SnZnCl6 (P-3) by PET-MAD-S 1.6+D3(BJ) (machine-learned potential) → transverse speed of sound in a polycrystal 1.414 km/s, elastic Debye temperature 165.1 K
Pb2STe (R-3m) by r2SCAN → transverse speed of sound in a polycrystal 1.898 km/s, elastic Debye temperature 200.9 K
SnMgAg2Se2Te2 (C2) by r2SCAN → transverse speed of sound in a polycrystal 1.569 km/s, elastic Debye temperature 168.8 K
Ga2Al3N5 (I-4m2) by r2SCAN → transverse speed of sound in a polycrystal 5.247 km/s, elastic Debye temperature 784.4 K
InPt2U (I4/mmm) by PBEsol → transverse speed of sound in a polycrystal 1.180 km/s, elastic Debye temperature 149.3 K
PtLaSbO6 (P-31c) by SevenNet-0 (machine-learned potential) → transverse speed of sound in a polycrystal 2.425 km/s, elastic Debye temperature 333.8 K
PdNiCo6 (Pm), 67% unlike-species pairs, Pm ordering by SevenNet-0 (machine-learned potential) → transverse speed of sound in a polycrystal 2.631 km/s, elastic Debye temperature 390.6 K
Zn3STe2 (I2_12_12_1) by PET-OMat-S (machine-learned potential) → transverse speed of sound in a polycrystal 2.182 km/s, elastic Debye temperature 252.2 K